First-principles data

HSE06-D3(BJ)//r²SCAN+rVV10 predicts that the ligand transfer F* + SiCl3(CH3) → Cl* + SiFCl2(CH3), which hands Cl to a top Si atom (originally bonded to 3 O and 1 F) on am-SiO₂ with 4.1 F per nm² of surface (cell area 1.45 nm²) (remark: not checked against measurements; one patch of a glass that a learned potential made; the surface is metastable, as it has a lower form) has an adsorption energy before reaction (negative if bound) of -0.59 eV, a ΔE (separated reactants → separated products) of 0.05 eV, a final-state energy before desorption, relative to the separated reactants of -0.22 eV and an energy change on desorption of the gaseous product of 0.27 eV.
rev-vdW-DF2//r²SCAN+rVV10 predicts that the etch step (*N)3Si(OH) + H2O(g) → (*N)2Si(OH)2 + *NH (H2O breaking the Si-N back bond) on amorphous Si3N4 with 4.3 NH2 and 4.3 NH per nm² (at the Si that starts bonded to O at 1.65, N at 1.74, N at 1.75 and N at 1.77 Å, whose 1.77 Å bond breaks, 1.16 nm² cell) (remark: not checked against measurements; one patch of a glass that a learned potential made; one site of one small amorphous model; the surface is metastable, as it has a lower form) has a reactant adsorption energy (negative if bound) of -0.60 eV and an energy of reaction from isolated reactants to product at the most favorable site sampled of -0.64 eV.
RPBE//r²SCAN+rVV10 predicts that the etch step (*C)2(*CF)CF + F(g) → (*C)2CF2 + *CF• (F• breaking the C-C dimer bond) on F-terminated diamond(100)-(2×1) with one F per dimer atom (cell area 1.01 nm²) (remark: not checked against measurements) has an adsorption energy before reaction (negative if bound) of -0.02 eV and a reaction energy from the separated reactants to the product of 2.17 eV.
rev-vdW-DF2//r²SCAN+rVV10 predicts that the reaction H2S → SH* + H* (dissociative adsorption) on bare Ge(100), with buckled dimers (p(2×2)) (1.28 nm² cell) (remark: not checked against measurements) has an adsorption energy before reaction (negative if bound) of -0.66 eV, a reaction energy relative to the separated reactants of -1.21 eV and a reaction energy for the lowest-energy site found, from separated reactants to product of -1.38 eV.
HSE06-D3(BJ)//r²SCAN+rVV10 gives the etch step (*Si)Si(OH)3 + HF(g) → *SiH + SiF(OH)3(g) (HF breaking the last Si-Si back bond; once the site has reacted with 2 H2O) on Si(110), with one H on each top Si atom (1.25 nm² cell) (remark: not checked against measurements) a reactant adsorption energy (negative if bound) of -0.47 eV.
HSE06-D3(BJ)//r²SCAN+rVV10 predicts that the reaction Si2H6(g) → SiH3* + SiH3* (dissociative adsorption; SiH3 goes to the Ga atom and SiH3 to the As atom) at the two atoms of one dimer (bare Ga and bare As) on clean GaAs(001) with α-type c(4×4) reconstruction (dimer at the centre of its block, simulation cell of 1.28 nm²) (remark: not checked against measurements) has an adsorption energy before reaction (negative if bound) of -0.76 eV and a reaction energy relative to the separated reactants of -1.15 eV.
RPBE//r²SCAN+rVV10 predicts that the etch step *AlCl + HCl(g) → *AlCl-Cl + H (on 1 O) (HCl splitting its H-Cl bond) on chlorinated (0001) face of α-phase Al₂O₃ with surface densities of 5.1 nm⁻² for terminal Cl and 5.1 nm⁻² for μ-OH (in-plane cell area of 1.37 nm²) (remark: not checked against measurements) has a reactant adsorption energy (negative if bound) of 0.39 eV, a reaction energy from separated reactants to product of 0.71 eV and an energy of the same dissociation from the separated reactants to its lowest product found, which may be bonded otherwise than in the equation of 0.60 eV.
RPBE//r²SCAN+rVV10 gives the etch step CHF3(g) → CHF2 (on 1 P) + F (on 1 Ga) (CHF3 breaking its C-F bond) on GaP (110) surface, no adsorbates (cell area 1.25 nm²) (remark: not checked against measurements) an adsorption energy before reaction (negative if bound) of 0.12 eV and a reaction energy from the separated reactants to the product of -0.31 eV.